Relaxed structures from a DFT study of one impact of a neutral 50 eV Ar atom on Si(111), with one Cl on each top Si atom; incident along the normal, aimed at a point 0.1 Å from the highest Si atom, on a line that passes 0.10 Å from Cl 2.1 Å above the top and 0.10 Å from Si at the top

They can include metastable forms, forms that only their symmetry keeps from distorting, and reference structures, such as a clean host or a free molecule. Many lattices were held, and may come from another functional. Learned potentials proposed many of the starting structures, and made any amorphous part.

A slab after an impact (9 Cl, 9 H and 72 Si atoms), relaxed in r2SCAN with the first 27 atoms held:
90
Lattice="5.7655 9.9861 0 -11.531 0 0 0 0 27.7" pbc="T T F"
H -9.61 1.11 2
H -5.766 1.11 2
H -1.922 1.11 2
H -7.688 4.439 2
H -3.844 4.439 2
H 0 4.439 2
H -5.766 7.767 2
H -1.922 7.767 2
H 1.922 7.767 2
Si -9.609 1.11 3.495
Si -5.766 1.11 3.495
Si -1.922 1.11 3.495
Si -7.687 4.438 3.495
Si -3.844 4.438 3.495
Si 0 4.438 3.495
Si -5.766 7.767 3.495
Si -1.922 7.767 3.495
Si 1.922 7.767 3.495
Si -7.687 0 4.28
Si -3.844 0 4.28
Si 0 0 4.28
Si -5.766 3.329 4.28
Si -1.922 3.329 4.28
Si 1.922 3.329 4.28
Si -3.844 6.657 4.28
Si 0 6.657 4.28
Si 3.844 6.657 4.28
Si -9.722 2.029 6.335
Si -8.478 4.126 6.33
Si -3.876 0.02 6.636
Si -5.812 3.404 6.631
Si -1.971 3.361 6.621
Si -3.875 6.662 6.648
Si -0.016 6.659 6.64
Si -1.954 9.965 6.637
Si 5.7 9.97 6.636
Si 3.825 6.739 6.653
Si -3.889 2.237 7.422
Si -1.942 5.563 7.422
Si -3.888 8.874 7.416
Si -0.017 8.868 7.435
Si 3.809 8.91 7.446
Si -7.597 2.157 7.529
Si -0.17 2.167 7.482
Si -5.811 5.594 7.479
Si 1.914 5.709 7.557
Si -3.87 2.239 9.778
Si -0.066 2.214 9.793
Si -1.949 5.573 9.774
Si -3.865 8.86 9.766
Si -0.011 8.888 9.793
Si 3.814 8.889 9.801
Si -7.75 2.24 9.871
Si -5.824 5.547 9.862
Si 1.892 5.566 9.888
Si -9.683 1.095 10.552
Si -5.786 1.128 10.579
Si -1.975 1.109 10.612
Si -0.05 4.425 10.56
Si -3.853 4.456 10.576
Si -5.786 7.787 10.585
Si -1.932 7.784 10.583
Si 1.905 7.791 10.63
Si -7.756 4.434 10.748
Si -5.791 1.188 12.94
Si -9.785 1.355 12.861
Si 0.115 4.222 12.869
Si -3.723 4.511 12.924
Si -1.858 7.835 12.943
Si -5.674 7.875 12.93
Si -2.014 1.099 12.97
Si 1.932 7.779 12.978
Si -7.501 4.583 13.154
Si -0.021 0.111 13.707
Si -7.802 0.196 13.659
Si -1.858 3.318 13.701
Si -5.586 3.388 13.743
Si 0.085 6.516 13.685
Si -3.77 6.729 13.71
Si -3.934 0 13.757
Si 3.942 6.833 13.762
Cl -8.754 3.81 14.665
Cl -7.791 0.146 15.722
Cl -3.933 0.001 15.818
Cl 0.039 0.122 15.768
Cl -5.495 3.323 15.804
Cl -1.818 3.36 15.764
Cl 0.056 6.518 15.751
Cl -3.804 6.702 15.773
Cl 3.957 6.911 15.821
